Simulation summary

- tetragonal Cs₂Rb₂Na₄SeS₃ [I4mm]: GGA-PBEsol energy of mixing from CsRbNa2S2 and CsRbNa2Se2 in the P4mm structure 1.797 meV/atom, hole mass (harmonic mean over directions) 1.164 m_e